First-principles data

r²SCAN gives V_O + S near the interface of a-HfO2 on a-In2O3 (a-HfO2 side of interface 1, d = 5.4 Å) (remark: one site in one model; shallow levels aren't counted; the defect moves or rebonds away from this site; includes a wider rearrangement of the stack; a more oxidized form may be more stable; its depth differs with its charge) a stable charge q between the valence and conduction band edges of a-In2O3 of 6 e.